Calculated properties

r2SCAN gives a defect pair of Zn incorporated on the In sublattice and Zr incorporated on the In sublattice in bixbyite indium sesquioxide [Ia-3] (lowest-energy configuration for each charge state) (remark: not checked against measurements) a lowest principal elastic dipole moment at charge 0 (positive sign: defect expands the lattice) of -6.2 eV, a P2 (q = 0), elastic dipole tensor eigenvalue with P1 ≤ P2 ≤ P3 (positive for expansion) of -4.9 eV and a largest principal value of the elastic dipole tensor in charge state 0 (positive for lattice expansion) of -4.7 eV.

HSE06 gives a defect pair of Ga incorporated on the Al sublattice and Hf incorporated on the Al sublattice in theta-aluminium oxide (lowest-energy configuration for each charge state) (remark: not checked against measurements) a lowest diagonal component of the elastic dipole tensor in its principal axes, for charge state +1 and a Fermi level at the valence band edge (positive if it swells the crystal) of 14.7 eV, a second-largest principal value of the elastic dipole tensor Pij at q = +1 with the Fermi level at the valence band edge (positive sign for expansion) of 17.5 eV and a P1 in the +1 charge state for EF = Ev (elastic dipole principal values ordered P1 ≥ P2 ≥ P3, positive for dilatation of the crystal) of 19.3 eV.